DFT results

According to DFT (r2SCAN), Ra2PtThO6 (space group Fm-3m, cubic) has a highest zero-field quadrupole resonance frequency of the O nuclei of 1.81 MHz. According to DFT (r2SCAN), Rb2KCrH6 (space group Fm-3m) has a highest zero-field quadrupole resonance frequency of the H nuclei of 0.038 MHz.